DFT results

| formula | symmetry | case | method | result |
|---|---|---|---|---|
| VTiSi2 | Cmmm | (010) surface, 4.2 Å film | DFT (PBEsol) | electron work function 3.92 eV |
| Li₃Ga₂(0001) surface | R3̄m | 4.6 Å thick film | r2SCAN+D3(BJ) | electronic DOS in a window of about ±0.2 eV centered on the Fermi energy 0.531 states/eV per atom |